DFT results

DFT-PBE predicts that Na<sub>2</sub>CaBr<sub>4</sub> (Fd-3m) has a formation energy of -1.7 eV/atom. r2SCAN+U gives Ba2FeO4 (P21/c) a formation energy of -2.4 eV/atom. r2SCAN+rVV10 predicts that SrZn<sub>2</sub>Sb<sub>2</sub> (P-3m1) has a formation energy of -0.6 eV/atom. DFT-r2SCAN gives ferrous tantalate (FeTa<sub>2</sub>O<sub>6</sub>) (P4<sub>2</sub>/mnm) a formation energy of -2.7 eV/atom. DFT-r2SCAN gives LuNiSi (Pnma) a formation energy of -0.9 eV/atom. DFT-PBE gives HoAu<sub>3</sub> (Pmmn) a formation energy of -0.7 eV/atom. DFT-r2SCAN predicts that aluminium tungstate (Al<sub>2</sub>W<sub>3</sub>O<sub>12</sub>) (R32) has a formation energy of -2.6 eV/atom. DFT-r2SCAN predicts that Ac<sub>2</sub>Cu<sub>2</sub>O<sub>5</sub> (Pbam) has a formation energy of -2.4 eV/atom. r2SCAN+D4 predicts that H<sub>3</sub>IO<sub>2</sub> (P-1) has a formation energy of -0.7 eV/atom. DFT-r2SCAN gives iron sesquioxide (Fe<sub>2</sub>O<sub>3</sub>) (Cm) a formation energy of -1.6 eV/atom. As measured, Fe2O3 (R-3c) has a formation enthalpy of -824.2 kJ/mol. DFT-PBE gives YPtSn (F-43m) a formation energy of -1.0 eV/atom. DFT-r2SCAN gives LiBaBr<sub>2</sub>Cl (Cmcm) a formation energy of -2.3 eV/atom. DFT-r2SCAN gives Ti<sub>5</sub>Sn<sub>2</sub>S<sub>12</sub> (C2/m) a formation energy of -1.3 eV/atom. DFT-HSE06 gives CsNaS (P4/nmm) a formation energy of -1.2 eV/atom. DFT-PBE gives YbMg2Sb2 (P-3m1) a formation energy of -0.7 eV/atom. r2SCAN+rVV10 gives Ta<sub>5</sub>WTe<sub>2</sub> (P4mm) a formation energy of -0.2 eV/atom. DFT-HSE06 predicts that BaAlGeH (P3m1) has a formation energy of -0.6 eV/atom. DFT-r2SCAN predicts that Pd<sub>6</sub>GeSbP (P-6) has a formation energy of -0.5 eV/atom. DFT-PBE gives sodium metathioantimonite (NaSbS<sub>2</sub>) (P2<sub>1</sub>/c) a formation energy of -0.7 eV/atom. DFT-r2SCAN gives scheelite-type zirconium(IV) silicate a formation energy of -3.4 eV/atom. In the lab, ZrSiO4 (zircon, I41/amd) shows a formation enthalpy of -486 kcal/mol (298 K). r2SCAN+U predicts that AlV2O4 (I41/amd) has a formation energy of -2.8 eV/atom. DFT-r2SCAN predicts that Ba2Nb5O9 (P4/mmm) has a formation energy of -2.8 eV/atom. DFT-r2SCAN gives LiCoPdF6 (R3) a formation energy of -2.1 eV/atom. DFT-r2SCAN predicts that Li<sub>2</sub>AuP (Cmcm) has a formation energy of -0.6 eV/atom. DFT-r2SCAN gives Mn<sub>4</sub>Bi<sub>3</sub>Sb (P-6m2) a formation energy of -0.1 eV/atom. DFT-r2SCAN gives MgMn<sub>3</sub>Sb<sub>2</sub> (P4/nmm) a formation energy of -0.2 eV/atom. DFT-PBE predicts that Li<sub>4</sub>Ni<sub>5</sub>Al<sub>11</sub> (I4/m) has a formation energy of -0.4 eV/atom. DFT-r2SCAN predicts that Ti6Co8Ge3Si3 (P3m1) has a formation energy of -0.6 eV/atom. DFT-PBE gives ZnCrSe<sub>2</sub> (I-42d) a formation energy of -0.4 eV/atom. DFT-r2SCAN gives Na2Nb4O11 (C2/m) a formation energy of -2.8 eV/atom. r2SCAN+rVV10 gives Cs<sub>2</sub>Ag<sub>2</sub>GeTe<sub>4</sub> (Ibam) a formation energy of -0.6 eV/atom. DFT-r2SCAN predicts that CuAlF<sub>5</sub> (P2/m) has a formation energy of -3.0 eV/atom.